Calculated properties

Ni2GeSi [P21/m], (010) surface, 10.1 Å film / DFT (LDA) / avg. NN distance rNN 2.250 Å / film thickness measured between the outermost atomic centers 8.598 Å / shortest interatomic distance d_min 2.205 Å
ZrN [P63/mmc], (10-10) surface, 11.0 Å film / DFT (PBEsol) / avg. NN distance rNN 2.238 Å / film thickness measured between the outermost atomic centers 9.478 Å / shortest interatomic distance d_min 2.168 Å
CsCl-type MgY (110), 16.1 Å slab / DFT (PBE) / avg. NN distance rNN 3.258 Å / film thickness measured between the outermost atomic centers 13.59 Å / shortest interatomic distance d_min 3.215 Å
HfZr (11-20) [P-6m2], 9.7 Å slab / DFT (PBE) / avg. NN distance rNN 3.046 Å / film thickness measured between the outermost atomic centers 7.794 Å / shortest interatomic distance d_min 3.010 Å
PtPdSi2 [Pmn21], (100) surface, 5.3 Å film / DFT (LDA) / avg. NN distance rNN 2.370 Å / film thickness measured between the outermost atomic centers 3.380 Å / shortest interatomic distance d_min 2.351 Å
Ga2InP2As [Imm2], (010) surface, 12.0 Å film / DFT (PBEsol) / avg. NN distance rNN 2.398 Å / film thickness measured between the outermost atomic centers 10.67 Å / shortest interatomic distance d_min 2.352 Å
antifluorite Li2Te (111) [Fm-3m], 11.3 Å slab / DFT (PBE) / avg. NN distance rNN 2.779 Å / film thickness measured between the outermost atomic centers 8.889 Å / shortest interatomic distance d_min 2.737 Å
CoAg [R-3m], (10-10) surface, 4.6 Å film / DFT (PBEsol) / avg. NN distance rNN 2.412 Å / film thickness measured between the outermost atomic centers 3.192 Å / shortest interatomic distance d_min 2.206 Å
FeOCl-type INTi, 2D sheet, 1L / PBE+D3(BJ) / avg. NN distance rNN 2.275 Å / geometric thickness (center to center of the outermost atoms) 5.789 Å / cell parameter a 3.506 Å / lattice constant b 3.944 Å
WMoSi4 [Cmmm], (010) surface, 15.7 Å film / DFT (PBE) / avg. NN distance rNN 2.578 Å / film thickness measured between the outermost atomic centers 14.26 Å / shortest interatomic distance d_min 2.522 Å
LaY (11-20) [P3m1], 5.5 Å slab / DFT (PBE) / avg. NN distance rNN 3.464 Å / film thickness measured between the outermost atomic centers 3.741 Å / shortest interatomic distance d_min 3.345 Å
zinc-blende BiGa (110), 11.2 Å slab / DFT (PBEsol) / avg. NN distance rNN 2.729 Å / film thickness measured between the outermost atomic centers 9.478 Å / shortest interatomic distance d_min 2.709 Å